Computed values

DFT (r2SCAN) run on Ga on As's site near the interface of Al2O3 on In0.5Ga0.5As(110), 0.7 Å into the In0.5Ga0.5As from interface 1, the upper (110) face of In0.5Ga0.5As against Al2O3, at a site bonded to 1 Al + 2 Ga + 1 In (remark: one site in one model; shallow levels aren't counted) finished: charge state stable throughout the band gap of In0.5Ga0.5As = 0.00 e